DFT results

We ran r2SCAN+rVV10 on Cs₂AgNp₃S₈ (No. 1) and found that its dNN(Ag–S) is 2.59 Å, its dNN(Np–S) is 2.59 Å and its dNN(Cs–S) is 3.41 Å.

When Y₃Bi₂Sb (No. 164) is calculated with r2SCAN+rVV10, the bare conduction-electron plasma energy Ep is 2.23 eV, the lowest plasmon energy ħω_pl is 14.93 eV, the solar absorptance of an opaque sample is 59 %, the visible light transmittance of a 10 nm film is 32 %, the width of the hyperbolic frequency range is 0.00 eV and the mean imaginary dielectric constant ε₂ due to interband transitions at wavelengths of 800 to 2500 nm is 8.6.